Calculated properties

At the r2SCAN level, Bi1 Mg2 P3 Si2 [C2] (remark: doubtful) shows a mean electronic relative permittivity of 9.554 and a long-wavelength refractive index (mean over directions) of 3.091. According to r2SCAN, Ga1 S2 Sb1 [P2/c] has a mean distance from Sb to its 2 nearest neighbours of 2.707 Å.